Simulation summary

Compound	Case	Method	Remark	Result
CH3 adsorbed on the Ru (0001) facet	-	rev-vdW-DF2	this method missed its lab check	E_ads (negative if bound) -2.48 eV; formation energy (reference species: CH4(g), H2(g)) -0.02 eV
HfCp(NMe2)3 adsorbed on α-cristobalite SiO2(101) with 2.4 OSiMe3 and 2.4 OH per nm²	coverage 0.61 × 10¹⁴ cm⁻², molecular state	HSE06-D3//r²SCAN+rVV10	not checked against measurements; distant slab atoms move, so it may depend on the cell's size; one of several forms of this termination	adsorption energy E_ads (negative = exothermic) -0.80 eV
bare W(110)	tetrakis(tert-butoxo)hafnium adsorbed on a full inhibitor layer of trimethoxy(propyl)silane (bound by Si(nPr)(OMe)3 → SiC5H13O2* + CH2O* + ½ H2; 2.0 per nm²), 1.48 nm² cell	transition-state theory on rev-vdW-DF2//r²SCAN+rVV10	not checked against measurements; with estimated vibrations	log10[k_des,mol (s⁻¹)] at 150 °C 11.4
a shorted capacitor of wurtzite Al0.67Sc0.33N (0001) between Ti-ended TiN(111) electrodes	6 cation planes thick, ordered alloy with zigzag chains of the rarer cation, rock-salt TiN strained to fit the film, abrupt single-domain model	LDA on r²SCAN+rVV10 geometries	the same calculation in HSE06 missed its lab check; the electrode is strained by up to 5.6%; the film is so thin that its interfaces distort its middle; a band edge may be pinned at the Fermi level	n-type SBH (polarization away from the interface) 0.21 eV; EC − EF at the interface that the polarisation points towards 1.45 eV; Schottky barrier for holes ΦBp (P away from the contact) 2.51 eV; p-type Schottky barrier with polarisation pointing towards the interface 1.27 eV
gas-phase reaction ReCp(CO)2(thf) → ReCp(CO)2 + THF	thf: tetrahydrofuran	r²SCAN-D4//PBE0-D3(BJ)	not checked against measurements	reaction enthalpy for bond cleavage at 298 K 126.2 kJ/mol
clean (100) surface of silicon with p(2×2) ordering of buckled dimers	C atom (in CH3; bonded to 3 H, and to Si of the surface; one of 2 alike) of reacted InMe3 (split into CH3In (on Si) and 2 × CH3 (on Si)), 0.85 nm⁻² coverage	r²SCAN ΔSCF on r²SCAN+rVV10 geometries	its lab check passed, but had no case like this; other products may be lower	C 1s BE (vs. E_vac of the adsorbate-free surface, one-point calibration to experiment) 289.00 eV
the gas-phase reaction Nb(NMe2)5 + H2O → Nb(NMe2)4(OH) + HNMe2	-	ωB97M-V//PBE0-D3(BJ)	not checked against measurements; the reactants first form a complex; the barrier from the reactants' complex may be much higher	single-step enthalpy barrier at 298 K from separated reactants -7.9 kJ/mol; Gibbs free energy of activation at 298 K and 1 bar (one step, relative to separated reactants) 41 kJ/mol; Gibbs free energy of activation at 500 K and 1 bar (one step, relative to separated reactants) 74 kJ/mol; Gibbs free energy of activation at 700 K and 1 bar (one step, relative to separated reactants) 108 kJ/mol
pristine rutile TiO2(110) after substitution of 2 Cl for each of 0.9 O/nm²	reaction O(surface) + 2 HCl(g) → 2 Cl(surface) + H2O(g), lateral cell area of 1.15 nm²	r²SCAN+rVV10	not checked against measurements; a rebuilt layer, which a real surface needn't reach; sensitive to the slab's thickness	average ΔE of reaction over the coverage range from zero to the present coverage -1.35 eV
non-crystalline InGaZnO4	O atom (bonded to 1 In, 1 Ga and 2 Zn; 2.70 Å from the defect) at interstitial H (charge -1; as a hydroxyl; nearest metals Ga at 2.7 Å, In at 2.8 Å, In at 2.8 Å, Zn at 2.9 Å and In at 2.9 Å)	DFT-r2SCAN	such values missed their lab check; a learned potential made the glass; it may ionize in a larger cell; metals trap two of the electrons, and in HSE06 such forms are almost never as stable as charge +1	¹⁷O quadrupolar coupling constant C_Q -3.18 MHz; η (EFG) 0.56
SiH3N(CH3)2···HCOOH precursor complex on the gas-phase protolysis pathway to SiH3OCHO + HN(CH3)2	multiplicity: singlet	ωB97M-V//ωB97X-D3(BJ)	not checked against measurements	relative enthalpy at 298 K (vs. separated reactants) -39.3 kJ/mol
amorphous In-Ga-Zn oxide (In:Ga:Zn = 3:1:1)	In atom (neighbours O at 2.11, 2.12, 2.17, 2.18 and 2.22 Å; nearest metal Ga at 3.00 Å; 2.24 Å from the defect) at an O vacancy (charge +1; the missing O was bonded to 4 In; nearest metals In at 2.1 Å, In at 2.2 Å, In at 2.6 Å, In at 2.6 Å and In at 3.7 Å)	DFT-r2SCAN	not checked against measurements; a learned potential made the glass; the structure isn't a minimum in HSE06; it may ionize in a larger cell; this method's Ga and In couplings were 30 to 70% too small in two measured radicals; the isotropic part lacks core polarization; this form is never the stable one in HSE06	isotropic ¹¹⁵In HFCC 822 MHz; principal ¹¹⁵In hyperfine coupling constant of least magnitude 798 MHz; principal value of A(¹¹⁵In) with the second-largest magnitude 799 MHz; largest-magnitude principal value of the ¹¹⁵In hyperfine tensor 868 MHz
(100) face of Si0.5Ge0.5 with a dimer reconstruction of 2×1 periodicity and one chemisorbed chlorine per dimer atom	recoil ejection of SiCl from the surface, whole SiCl group kicked along the outward surface normal, 3 Si–Ge bonds to the surface, group's Si atom 2.03 Å below the topmost atom, 1.22 nm² cell, 0 K	r²SCAN+rVV10 on r²SCAN geometries	not checked against measurements	energy required to fully detach neutral SiCl without re-optimisation of either fragment 5.88 eV